First-principles data

Rb3CrF6 in Fm-3m
functional: PET-OMat-S (machine-learned potential)
volume per atom: 19.5 Å^3/atom

NaSnF2Br in P21/m, (010) surface, 6.1 Å film
functional: HSE12s
electron affinity: 1.61 eV